Computed values

Formula  Symmetry  Case  Method  Remark  Result
intermetallic Pd2AgCuIn  R3m  neutral vacancy on the Ag sublattice (V_Ag), 35-atom cell  PBEsol+DMFT  -  long-time d-shell moment in the paramagnet (maximum over sites) 0.027 μ_B; highest instantaneous on-site magnetic moment of the d electrons 0.641 μ_B
(10-11)-oriented intermetallic Co2Ag surface  P-3m1  4.5 Å film  r²SCAN  -  mean NN distance 2.440 angstrom; slab thickness between the outermost nuclei 2.915 angstrom; minimum interatomic distance 2.319 angstrom
intermetallic SrMg5In6  Cmmm  -  PET-OMat-S (machine-learned potential)  doubtful: it relaxed to a cell whose proportions differ from the given one's by over 8%; without LO-TO splitting  highest-frequency Γ mode without LO–TO splitting 197 cm-1
Rh2AlGaGe (rhodium aluminum gallium germanide)  Cm  -  PET-OMat-S (machine-learned potential)  -  formation energy referenced to the P-3m1 phases of Rh2Ga2Ge and Rh2Al2Ge -1.943 meV atom⁻¹